First-principles data

Hf2VZn intermetallic in #123, (110) facet, 20.8 Å thick layer; PET-OMat-S (machine-learned potential); surface energy γ 1.69 J m⁻²
ScZrCu4Ga2 intermetallic in #187, (11-20) facet, 8.3 Å thick layer; BEEF-vdW (remark: doubtful: it includes the strain energy of another functional's geometry); surface energy γ 1.56 J m⁻²
chromium diarsenide (CrAs2) in #36, (010) facet, 11.3 Å thick layer; MS-B86bl (remark: doubtful: it includes the strain energy of another functional's geometry); surface energy γ 0.91 J m⁻²
lead sesquioxide (Pb2O3) in #14, (001) facet, 10.8 Å thick layer; DFT (LDA) (remark: doubtful: it includes the strain energy of another functional's geometry); surface energy γ 0.83 J m⁻²
KIBr2 in R-3m, (10-10) surface, 9.1 Å film; N12 (remark: doubtful: it includes the strain energy of another functional's geometry); surface energy γ 0.08 J m⁻²
calcium arsenide CaAs2 in #62, (001) facet, 10.4 Å thick layer; DFT-PBEsol; surface energy γ 0.75 J m⁻²
silver cadmium gallium sulfide AgCd2GaS4 in #121, (100) facet, 8.6 Å thick layer; DFT-PBEsol; surface energy γ 0.68 J m⁻²
Ir3Zn intermetallic in #139, (100) facet, 9.6 Å thick layer; vdW-DF (remark: doubtful: it includes the strain energy of another functional's geometry); surface energy γ 2.47 J m⁻²
(100)-oriented perovskite rubidium copper trifluoride surface in #140, 11.8 Å thick layer; HISS (remark: doubtful: it includes the strain energy of another functional's geometry); surface energy γ 0.25 J m⁻²
Ca2In3 intermetallic in #43, (100) facet, 5.4 Å thick layer; DFT-r2SCAN; surface energy γ 0.72 J m⁻²
(001)-oriented gallium-III surface in #139, 11.2 Å thick layer; DFT-PBEsol; surface energy γ 0.55 J m⁻²; vs expt.: Ga (Cmce): mean surface energy = 0.77 J/m² (293 K)
platinum telluride PtTe in #131, (101) facet, 3.4 Å thick layer; SevenNet-0 (machine-learned potential); surface energy γ 0.56 J m⁻²